First-principles data

[transition-state theory on optB88-vdW//r²SCAN+rVV10] NH2-functionalized α-cristobalite SiO2(101) (4.9 groups nm⁻²), reaction N-H* + Hf(NEtMe)4 → N-Hf(NEtMe)3* + HNEtMe (Hf(NEtMe)4 = tetrakis(ethylmethylamido)hafnium), 1.63 nm² slab cell, gas phase at 10 Pa (remark: r2SCAN+rVV10 missed its lab check on sticking probabilities; the slab has a lower form; the surface is metastable, as it has a lower form): activation energy of the reaction from the adsorbed state, from the local Arrhenius slope at 250 °C = 0.35 eV, base-10 logarithm of the unimolecular rate constant from the adsorbed state in s⁻¹ at 250 °C = 8.8, log k_b (base 10, backward reaction, s⁻¹) at 250 °C = 7.4, log10 of the reactive sticking probability at 250 °C = -2.8